First-principles data

Formula  System  Theory  Remark  Binding energy (positive if bound) relative to a free NH radical (Fermi level at mid-gap of amorphous In3GaZn2O8) [eV]
an O vacancy with added NH near the interface of amorphous HfO2 on amorphous In3GaZn2O8  0.5 Å into the amorphous In3GaZn2O8 from interface 1  HISS  one site in one model; a lower structure may be missing; not checked against measurements  3.26